With PBE0-D3(BJ), we obtain for gaseous [Zn(NHMe)2]2 a permanent dipole moment of 0.32 D, an E_HOMO of -5.55 eV, a theoretical HOMO/LUMO gap, ΔE_H-L of 4.95 eV, a zero point energy of 569.2 kJ mol⁻¹, a S°_298 of 560 J/(mol K) and a harmonic wavenumber of the strongest infrared band of 2967 cm-1. With rev-vdW-DF2, we obtain for gaseous Fe(tBu-amd)2 (from the crystal with space group Aea2, 2 formula units per primitive cell) a permanent dipole moment of 0.06 D, a lowest ω_harm of 8 cm-1 and an average iron–nitrogen bond length of 2.000 angstrom. Calculations on gaseous [MgPh2]2 with PBE0-D3(BJ) yield a permanent dipole moment of 2.04 D, an E_HOMO of -6.60 eV, a theoretical HOMO/LUMO gap, ΔE_H-L of 5.28 eV, a zero point energy of 948.2 kJ mol⁻¹, a S°_298 of 712 J/(mol K) and a harmonic wavenumber of the strongest infrared band of 726 cm-1. With scalar-relativistic r²SCAN, we obtain for an isolated pair of neutral P and W atoms (lowest electronic state found, positive if the W end is positive) an electric dipole moment at an internuclear distance of 2 Å of 3.39 D.